DFT results

| Formula | Symmetry | Case | measured | Method | Result |
|---|---|---|---|---|---|
| La11MnNi3Ge6 | Cm | - | - | PBE | highest spin moment of any atom 3.190 Bohr magnetons |
| hexagonal EuPt4B | P6/mmm, hexagonal | - | - | PBE+U | highest spin moment of any atom 6.700 Bohr magnetons |
| monoclinic Ba4P2FCl | C2/m, monoclinic | +0.5% biaxial strain in the (010) plane | - | PBE+D4 | total energy per atom referenced to zero strain 0.275 meV atom⁻¹; average in-plane stress (tensile positive) 0.263 GPa |
| WC | F-43m | - | WC (hexagonal, P-6m2): formation enthalpy = -9.1 kcal/mol, or -0.197 eV/atom | PBEsol | E_form 0.54 eV atom⁻¹ |